Calculations on As substituting for Si at the Σ19 (331)[1-10] symmetric tilt grain boundary in diamond-cubic Si (charge state 0, single solute atom in a 0.97 nm² boundary cell) with r²SCAN (remark: not checked against measurements; a carrier is delocalized, so it depends on the cell's size) yield a segregation energy from a substitutional site in bulk Si (negative if bound) (most stable site) of -0.22 eV.